DFT results

At the hybrid DFT (HSE06) level, ordered ZnS0.5Te0.5 [#115] (-1.6% uniaxial strain along [001]) shows a theoretical smallest valence-to-conduction band gap at the same k-point of 1.957 eV. According to mBJ, Ba2GaBiO6 [Fm-3m] has a theoretical smallest valence-to-conduction band gap at the same k-point of 0.194 eV. At the hybrid DFT (HSE06) level, CdSnPb2Se4 [#6] shows a theoretical smallest valence-to-conduction band gap at the same k-point of 1.992 eV. At the DD-r2SCANH level, OsSrCs2O6 [#225] shows a theoretical smallest valence-to-conduction band gap at the same k-point of 3.038 eV.